* trimolybdenum silicide (Pm-3n), Cu in solid solution, rich limits set by the pure elements or spontaneous vacancies, ignoring other compounds: optB86b-vdW on r2SCAN geometries (remark: the same calculation in r2SCAN missed its lab check; this route is in doubt) equilibrium activation energy for diffusion by the Mo vacancy mechanism, relative to its most stable site (Mo-rich limit) 5.47 eV, Q (V_Mo mechanism, equilibrium, Si-rich, from the most stable site) 3.43 eV
* molybdenum monocarbide (P-6m2), Sn in solid solution, rich limits set by the pure elements or spontaneous vacancies, ignoring other compounds: RPBE on r2SCAN geometries (remark: the same calculation in r2SCAN missed its lab check; this route is in doubt) equilibrium activation energy for diffusion by the Mo vacancy mechanism, relative to its most stable site (Mo-rich limit) 8.14 eV, Q (V_C mechanism, equilibrium, Mo-rich, from the most stable site) 6.33 eV, Q (V_Mo mechanism, equilibrium, C-rich, from the most stable site) 7.78 eV, equilibrium activation energy for diffusion by the C vacancy mechanism, relative to its most stable site (C-rich limit) 7.43 eV